First-principles data

| Formula | System | Method | Remark | Result |
|---|---|---|---|---|
| amorphous In-Ga-Zn oxide (In:Ga:Zn = 4:2:3) | In atom (with a share of the trapped electrons; neighbours O at 2.18, 2.21 and 2.21 Å; nearest metal Zn at 2.65 Å; 3.98 Å from the defect) at an O vacancy holding one H (charge -1; as H on metal; the missing O was bonded to 2 In and 2 Zn; nearest metals Zn at 1.8 Å, Zn at 1.9 Å, In at 2.1 Å, In at 2.5 Å and Zn at 3.6 Å) | DFT-r2SCAN | not checked against measurements; a learned potential made the glass; it may ionize in a larger cell; metals trap two of the electrons, and in HSE06 such forms are almost never as stable as charge +1; without the cell's charged background, about 0.2 eV higher per unit of positive charge; with the core hole its sign may differ | initial-state In 1s core-level shift (CLS) from the mean In binding energy in the defect-free film 0.36 eV; change in the atom's initial-state In 1s binding energy on introducing the defect 0.17 eV |
| amorphous indium-zinc oxide (1:1 In:Zn) | In atom (bonded to 5 O; 3.97 Å from the defect) at an O vacancy holding two H (charge +2; as one H on metal and a hydroxyl; the missing O was bonded to 4 In; nearest metals In at 1.9 Å, In at 2.2 Å, In at 2.3 Å, In at 2.3 Å and Zn at 3.5 Å) | DFT-r2SCAN | not checked against measurements; a learned potential made the glass; without the cell's charged background, about 0.2 eV higher per unit of positive charge; with the core hole its sign may differ | initial-state In 1s core-level shift (CLS) from the mean In binding energy in the defect-free film -0.04 eV; change in the atom's initial-state In 1s binding energy on introducing the defect -0.11 eV |
| a-In₂O₃ | In atom (neighbours O at 2.07, 2.10, 2.13 and 2.22 Å; H at 1.94 Å; nearest metal In at 3.30 Å; 1.94 Å from the defect) at an O vacancy holding two H (charge +2; as one H on metal and a hydroxyl; the missing O was bonded to 4 In; nearest metals In at 2.0 Å, In at 2.1 Å, In at 2.7 Å, In at 2.8 Å and In at 3.8 Å) | DFT-r2SCAN | not checked against measurements; a learned potential made the glass; without the cell's charged background, about 0.2 eV higher per unit of positive charge; with the core hole its sign may differ | initial-state In 1s core-level shift (CLS) from the mean In binding energy in the defect-free film 0.65 eV; change in the atom's initial-state In 1s binding energy on introducing the defect 0.74 eV |
| amorphous oxide with a metal composition of In:Ga:Zn = 2:2:1 | In atom (bonded to 6 O; to 5 O without the defect; 2.66 Å from the defect) at interstitial H (charge -1; as a hydroxyl; nearest metals Zn at 2.6 Å, In at 2.7 Å, In at 2.8 Å, In at 3.0 Å and Ga at 3.2 Å) | DFT-r2SCAN | not checked against measurements; a learned potential made the glass; metals trap two of the electrons, and in HSE06 such forms are almost never as stable as charge +1; includes a lasting rearrangement of the glass; without the cell's charged background, about 0.2 eV higher per unit of positive charge; with the core hole its sign may differ | initial-state In 1s core-level shift (CLS) from the mean In binding energy in the defect-free film -0.14 eV; change in the atom's initial-state In 1s binding energy on introducing the defect -0.28 eV |
| amorphous oxide with a metal composition of In:Ga:Zn = 2:1:1 | In atom (bonded to 5 O; to 6 O without the defect; 2.41 Å from the defect) at an O vacancy (charge +2; the missing O was bonded to 2 In and 1 Zn; nearest metals In at 2.2 Å, Zn at 2.4 Å, In at 2.4 Å, In at 3.1 Å and Zn at 3.2 Å) | DFT-r2SCAN | not checked against measurements; a learned potential made the glass; without the cell's charged background, about 0.2 eV higher per unit of positive charge; with the core hole its sign may differ | initial-state In 1s core-level shift (CLS) from the mean In binding energy in the defect-free film -0.07 eV; change in the atom's initial-state In 1s binding energy on introducing the defect 0.19 eV |
| low-density a-InGaZnO₄ (ρ = 5.53 g/cm³) | In atom (bonded to 6 O; 3.09 Å from the defect) at interstitial H (charge -1; as H on metal; nearest metals In at 2.0 Å, In at 2.0 Å, Zn at 2.4 Å, Zn at 2.9 Å and In at 3.1 Å) | DFT-r2SCAN | not checked against measurements; a learned potential made the glass; usually not the lowest form at this charge; without the cell's charged background, about 0.2 eV higher per unit of positive charge; with the core hole its sign may differ | initial-state In 1s core-level shift (CLS) from the mean In binding energy in the defect-free film -0.13 eV; change in the atom's initial-state In 1s binding energy on introducing the defect 0.01 eV |
| amorphous In-Ga-Zn oxide (In:Ga:Zn = 4:1:1) | In atom (bonded to 5 O; to 6 O without the defect; 2.22 Å from the defect) at an O vacancy (charge +2; the missing O was bonded to 3 In and 1 Ga; nearest metals In at 2.2 Å, In at 2.4 Å, Ga at 2.6 Å, In at 2.8 Å and In at 3.8 Å) | DFT-r2SCAN | not checked against measurements; a learned potential made the glass; without the cell's charged background, about 0.2 eV higher per unit of positive charge; with the core hole its sign may differ | initial-state In 1s core-level shift (CLS) from the mean In binding energy in the defect-free film 1.00 eV; change in the atom's initial-state In 1s binding energy on introducing the defect 0.42 eV |
| amorphous oxide with a metal composition of In:Ga:Zn = 3:1:1 | In atom (bonded to 5 O; 3.88 Å from the defect) at interstitial H (charge +1; as a hydroxyl; nearest metals Ga at 2.6 Å, In at 2.6 Å, In at 2.6 Å, In at 3.0 Å and Zn at 3.2 Å) | DFT-r2SCAN | not checked against measurements; a learned potential made the glass; without the cell's charged background, about 0.2 eV higher per unit of positive charge; with the core hole its sign may differ | initial-state In 1s core-level shift (CLS) from the mean In binding energy in the defect-free film -0.02 eV; change in the atom's initial-state In 1s binding energy on introducing the defect 0.01 eV |
| amorphous indium-gallium oxide (1:1 In:Ga) | In atom (bonded to 6 O; 2.72 Å from the defect) at interstitial H (charge +1; as a hydroxyl; nearest metals Ga at 2.5 Å, Ga at 2.6 Å, In at 2.7 Å, In at 3.0 Å and In at 3.0 Å) | DFT-r2SCAN | not checked against measurements; a learned potential made the glass; without the cell's charged background, about 0.2 eV higher per unit of positive charge; with the core hole its sign may differ | initial-state In 1s core-level shift (CLS) from the mean In binding energy in the defect-free film 0.00 eV; change in the atom's initial-state In 1s binding energy on introducing the defect 0.41 eV |
| amorphous In-Ga oxide (In:Ga = 1:5) | In atom (bonded to 5 O; 3.35 Å from the defect) at interstitial H (charge -1; as H on metal; nearest metals Ga at 1.5 Å, Ga at 2.8 Å, Ga at 3.1 Å, Ga at 3.3 Å and In at 3.4 Å) | DFT-r2SCAN | not checked against measurements; a learned potential made the glass; usually not the lowest form at this charge; without the cell's charged background, about 0.2 eV higher per unit of positive charge; with the core hole its sign may differ | initial-state In 1s core-level shift (CLS) from the mean In binding energy in the defect-free film 0.29 eV; change in the atom's initial-state In 1s binding energy on introducing the defect -0.07 eV |
| amorphous oxide with a metal composition of In:Ga:Zn = 10:1:1 | In atom (neighbours O at 2.08, 2.13, 2.13 and 2.27 Å; H at 1.84 Å; nearest metal In at 3.31 Å; 1.84 Å from the defect) at an O vacancy holding one H (charge +1; as H on metal; the missing O was bonded to 4 In; nearest metals In at 2.1 Å, In at 2.2 Å, In at 2.3 Å, In at 2.6 Å and In at 3.5 Å) | DFT-r2SCAN | not checked against measurements; a learned potential made the glass; without the cell's charged background, about 0.2 eV higher per unit of positive charge; with the core hole its sign may differ | initial-state In 1s core-level shift (CLS) from the mean In binding energy in the defect-free film 0.50 eV; change in the atom's initial-state In 1s binding energy on introducing the defect 0.13 eV |
| amorphous oxide with a metal composition of In:Ga:Zn = 5:1:6 | In atom (neighbours O at 2.09, 2.10, 2.13, 2.19 and 2.20 Å; nearest metal In at 3.00 Å), quenched structure 1, no defects | DFT-r2SCAN | not checked against measurements; a learned potential made the glass | initial-state In 1s core-level shift (CLS) from the mean In binding energy in the defect-free film 0.17 eV |
| amorphous indium-gallium oxide (2:1 In:Ga) | In atom (with a share of the trapped electrons; neighbours O at 2.14, 2.19, 2.31 and 2.36 Å; nearest metal In at 2.84 Å; 1.7 Å from the defect) at an O vacancy (charge 0; the missing O was bonded to 2 In and 1 Ga; nearest metals In at 1.7 Å, In at 1.7 Å, Ga at 2.6 Å, Ga at 3.1 Å and Ga at 3.3 Å) | DFT-r2SCAN | not checked against measurements; a learned potential made the glass; it may ionize in a larger cell; with the core hole its sign may differ | initial-state In 1s core-level shift (CLS) from the mean In binding energy in the defect-free film 0.01 eV; change in the atom's initial-state In 1s binding energy on introducing the defect 0.14 eV |
| amorphous indium-gallium oxide (3:1 In:Ga) | In atom (bonded to 5 O; 3.72 Å from the defect) at an O vacancy holding two H (charge +2; as one H on metal and a hydroxyl; the missing O was bonded to 3 In; nearest metals In at 1.8 Å, In at 2.2 Å, In at 2.3 Å, In at 3.7 Å and In at 3.7 Å) | DFT-r2SCAN | not checked against measurements; a learned potential made the glass; without the cell's charged background, about 0.2 eV higher per unit of positive charge; with the core hole its sign may differ | initial-state In 1s core-level shift (CLS) from the mean In binding energy in the defect-free film 0.15 eV; change in the atom's initial-state In 1s binding energy on introducing the defect 0.11 eV |